Simulation summary

r2SCAN predicts that orthorhombic LiNdTe₅Se (space group Pmmn) has a transport spin polarisation Pt (negative for minority spin) of 0.00 %, a smallest principal plasma frequency of 0.09 eV, a largest principal plasma frequency of 8.91 eV, a ρλ figure of merit of 14.8 10⁻¹⁶ Ω m², a product of bulk resistivity and mean free path along the most favourable axis of 9.5 10⁻¹⁶ Ω m² and a root mean square Fermi velocity of 14.28 10⁵ m/s.
r2SCAN predicts that HfS (space group P63/mmc) has a transport spin polarisation Pt (negative for minority spin) of 0.00 %, a smallest principal plasma frequency of 0.82 eV, a largest principal plasma frequency of 1.06 eV, a ρλ figure of merit of 152.3 10⁻¹⁶ Ω m², a product of bulk resistivity and mean free path along the most favourable axis of 138.3 10⁻¹⁶ Ω m² and a ρ × λ (worst-case axis) of 191.1 10⁻¹⁶ Ω m².